First-principles data

Within DFT-PBEsol, Al4As2PSb (R3m, No. 160) (remark: without LO-TO splitting) is found to have a highest-frequency Γ mode without LO–TO splitting of 431 cm^-1.